DFT results

| Compound | Case | Theory | Remark | Zn 2p3/2 core ionization energy (relative to the vacuum level of the surface with no adsorbate, calibrated using one experimental peak) [eV] |
|---|---|---|---|---|
| clean wurtzite ZnO(10-10) | surface Zn atom (bonded to 3 O, and to O of the adsorbate; 0.1 Å above the adsorbate-free surface's top heavy atom) beside the adsorbed product of the step MeOH → OMe* + H* (MeOH dissociates at a bond to H), coverage 0.75 per nm² | HSE06 ΔSCF on r2SCAN+rVV10 geometries | its calibration, in a metal, may not carry over; the product may have lower forms | 1026.26 |